First-principles data

Cs2Cu3SnF12 (space group P21/c) was studied in r²SCAN, where its shortest Cu–F distance equals 1.89 Å, its shortest Sn–F distance equals 1.97 Å and its shortest Cs–F distance equals 3.10 Å.
Y₂VGa₆ (space group P3̄m1) was studied in r²SCAN, where its (ρλ)_max (worst transport axis) equals 32.7 ×10⁻¹⁶ Ω m².
Within r²SCAN, AlGe (space group Cmc2₁) is found to have a shear modulus G of 36.0 GPa, a Young's modulus E of 91.7 GPa, a Poisson ratio of 0.27, a calculated density of 3.83 g/cm3, a hydrostatic bulk modulus of 66.0 GPa and a universal anisotropy index A^U of 1.9.
SrPdBi (space group P6₃/mmc) was studied in r2SCAN+rVV10, where its Pd NQCC (absolute value) equals 59.7 MHz, its highest ν_NQR(Pd) equals 17.9 MHz, its EFG Vzz (Bi) equals -20.6 ×10²¹ V/m², its asymmetry parameter of the electric field gradient at Bi equals 0.00, its Bi NQCC (absolute value) equals 211 MHz and its highest ν_NQR(Bi) equals 35.1 MHz.
Within r²SCAN, MgTaF₆ (space group P1̄) is found to have a volume of 14 Å³ per atom.
Within r²SCAN, Ni₂Al₉ (space group P2₁/c) is found to have a shortest Ni–Al distance of 2.41 Å.
Within r2SCAN+rVV10, Nb3I7Br (space group Cm) is found to have a formation energy from the elements of -0.7 eV/atom.
Within r²SCAN, VMo₈ (space group I4/mmm) is found to have an unscreened free-electron (Drude) plasma energy of 7.62 eV, a lowest principal unscreened plasma frequency of 7.49 eV, an energy of the lowest-lying plasmon of 11.21 eV, a plasmonic FOM (−Re ε/Im ε) at 633 nm of 0.03, a solar absorptivity of the opaque material of 34 % and a visible light transmittance of a 10 nm film of 14 %.